According to r²SCAN, MoIrRh3Ni3 in P-4m2 has an elastic modulus C33 of 394.4 GPa, an elastic modulus C44 of 135.6 GPa, a Hill-averaged Poisson ratio of 0.325, a longitudinal acoustic velocity (polycrystalline average) of 5.775 km/s, a S-wave velocity of the polycrystalline material of 2.940 km/s and an elastic Debye temperature θD of 418.8 K.
At the BEEF-vdW level, Cs₂PtCl₄IBr in I4mm shows an electron effective mass m* of 0.57 m₀.
At the MACE-MPA-0 (machine-learned potential) level, ordered Sn₀.₅Si₀.₅O₂ in P4₁22 shows a cell volume per atom of 22.6 Å^3/atom.
At the r2SCAN+D3(BJ) level, Te₃As₄ in R3̄m ((0001) biaxial strain, ε = +2.4%) shows a unit cell dimension a of 4.082 Å, a length of lattice vector c of 37.80 Å, a mass per unit volume of 6.234 g/cm³, a mean NN distance of 2.801 Å, a smallest first-neighbour distance of arsenic of 2.640 Å and a maximum first-shell As–neighbour separation r_max of 2.989 Å.
At the EAM (force field) level, Co5PtNi2 in I4/mmm shows an elastic modulus C44 of 99.79 GPa, a Hill-averaged Poisson ratio of 0.346, a longitudinal acoustic velocity (polycrystalline average) of 4.913 km/s, a S-wave velocity of the polycrystalline material of 2.383 km/s and an elastic Debye temperature θD of 354.2 K.
According to TM, ScTiN₂ in P4/mmm has an electronic DOS in a window of about ±0.2 eV centered on the Fermi energy of 0.287 states/eV per atom and an average Fermi velocity of 6.489 10⁵ m/s.
At the r²SCAN level, Ni₃S in C2/m (under +5.4% shear between [010] and [100]) shows a theoretical band gap of 0.00 eV.
According to GGA-PBEsol, Fe2Co3PdNi2 in Cmmm has a cell volume per atom of 11.2 Å^3/atom.
At the r²SCAN level, Ti₂WCN₂ in I4mm (at a pressure of 8 GPa) shows an electronic DOS in a window of about ±0.4 eV centered on the Fermi energy of 0.375 states/eV per atom.
At the r²SCAN level, Pb₃O₄ in Pbam ((001) biaxial strain, ε = +0.5%) shows a mh* (harmonic average over directions) of 0.565 m₀, a total energy per atom referenced to zero strain of 0.215 meV/atom and a mean in-plane normal stress in the tension-positive convention of 0.394 GPa.
At the GLLB-SC level, C4H8N2O4 in C2/m (+1.2% shear strain between [100] and [010]) (remark: doubtful) shows a mh* (harmonic average over directions) of 8.329 m₀.
At the r²SCAN level, Au₂SnS₂Se in Cmc2₁ shows a cell volume per atom of 27.3 Å^3/atom.
At the GGA-PBEsol level, Cr5Ni3 in Cmmm shows an E_f of 0.08 eV/atom.
At the GGA-PBEsol level, TiMoTaO₆ in P3̄1c shows a largest on-site spin moment of 2.044 Bohr magnetons.
According to r²SCAN, Ag₂AlGaSe₄ in I4̄ has a theoretical direct gap Eg,dir of 1.277 eV.
According to GGA-PBEsol, KTlBr₂ in R3̄m has a min. optical phonon freq. at Γ (imag. as negative) of 44.49 cm^-1, a mean high-frequency relative permittivity of 3.587, a long-wavelength index of refraction (isotropic average) of 1.894 and a birefringence Δn (ne − no) of -0.057.
According to PET-OMat-S (machine-learned potential), Os₄O₅ in Cmcm (remark: without LO-TO splitting) has a maximum zone-center phonon frequency (no LO-TO splitting) of 912 cm^-1.
At the GGA-PBEsol level, Ti₈Cr in I4/mmm shows an E_f of 0.08 eV/atom.
According to GGA-PBEsol, Mg3Pt3Al2 in Immm (on the lattice of Mg3Pt3Zn2) has an electronic DOS in a window of about ±0.2 eV centered on the Fermi energy of 0.343 states/eV per atom.
According to optB88-vdW, MoSnSSe3 in Cm has an electronic DOS in a window of about ±0.2 eV centered on the Fermi energy of 0.377 states/eV per atom.
According to GGA-PBEsol, Zn4Cd6SeSTe8 in P1 (-1% biaxial strain in the (001) plane) has an electron effective mass m* of 0.07 m₀.
According to r²SCAN, MnNi5Cu6 in Immm has a theoretical band gap of 0.00 eV.
At the r²SCAN level, Li₂MgSnS₄ in Pc shows a theoretical direct gap Eg,dir of 3.085 eV.
At the PET-OMAD-S (machine-learned potential) level, In₈N₃As₄Bi in P3m1 shows a min. optical phonon freq. at Γ (imag. as negative) of 11.44 cm^-1.